First-principles data

Within r2SCAN, La2FePt3Ge4 (lanthanum iron platinum germanide) (space group No. 115) is found to have a maximum sphere-projected spin moment of 2.88 μB.

Hf3Mn2Fe7 (space group R-3m) was studied in r2SCAN, where its maximum sphere-projected spin moment equals 3.09 μB.